* Ta4Hf5 (P-3m1): DFT-PBEsol elastic stiffness c33 223.2 GPa, elastic stiffness c44 40.95 GPa, νH 0.361, polycrystalline longitudinal sound velocity 3.565 km/s, transverse wave speed cT in a polycrystalline solid 1.663 km/s, elastic Debye temperature θD 206.5 K
* In2Zn2O5 (P-3m1): rev-vdW-DF2 elastic stiffness c33 68.70 GPa, elastic stiffness c44 14.01 GPa
* YGaCl6 (R-3): hybrid DFT (HSE06) elastic stiffness c33 61.07 GPa, elastic stiffness c44 28.05 GPa, νH 0.190, polycrystalline longitudinal sound velocity 3.994 km/s, transverse wave speed cT in a polycrystalline solid 2.472 km/s, elastic Debye temperature θD 277.8 K
* NbRu5PtAl5 (I-4m2): DFT-PBEsol elastic stiffness c33 380.3 GPa, elastic stiffness c44 117.4 GPa, νH 0.277, polycrystalline longitudinal sound velocity 6.418 km/s, transverse wave speed cT in a polycrystalline solid 3.567 km/s, elastic Debye temperature θD 494.6 K
* LuCuO2 (R-3m): vdW-DF-C09 elastic stiffness c33 316.0 GPa, elastic stiffness c44 10.57 GPa, νH 0.383
* V3AlN2 (P63/mmc): DFT (r2SCAN) elastic stiffness c33 416.2 GPa, elastic stiffness c44 140.1 GPa, νH 0.247, polycrystalline longitudinal sound velocity 8.663 km/s, transverse wave speed cT in a polycrystalline solid 5.022 km/s, elastic Debye temperature θD 754.9 K
* MnIn2 (P4/mmm): DFT (r2SCAN) (remark: doubtful) elastic stiffness c33 100.3 GPa, νH 0.233
* Hg2RhAl3 (R-3m), under 10 GPa pressure: DFT (r2SCAN) elastic stiffness c33 329.9 GPa, elastic stiffness c44 54.20 GPa, νH 0.351, polycrystalline longitudinal sound velocity 4.607 km/s, transverse wave speed cT in a polycrystalline solid 2.210 km/s, elastic Debye temperature θD 293.0 K
* CaAuAg3 (I4mm), cell parameters taken from CaAuCd3: DFT-PBEsol elastic stiffness c33 73.33 GPa, elastic stiffness c44 15.75 GPa, νH 0.337, polycrystalline longitudinal sound velocity 2.696 km/s, transverse wave speed cT in a polycrystalline solid 1.338 km/s, elastic Debye temperature θD 156.7 K
* WNi8 (I4/mmm): DFT-PBEsol elastic stiffness c33 331.4 GPa, elastic stiffness c44 148.7 GPa, νH 0.317, polycrystalline longitudinal sound velocity 5.899 km/s, transverse wave speed cT in a polycrystalline solid 3.051 km/s, elastic Debye temperature θD 459.3 K
* As2STe2 (R-3m): rev-vdW-DF2 elastic stiffness c33 38.04 GPa, elastic stiffness c44 17.74 GPa, νH 0.232
* MgHg3SSe3 (P3m1): DFT (r2SCAN) elastic stiffness c33 81.89 GPa, elastic stiffness c44 11.63 GPa, νH 0.374, polycrystalline longitudinal sound velocity 3.243 km/s, transverse wave speed cT in a polycrystalline solid 1.455 km/s, elastic Debye temperature θD 160.8 K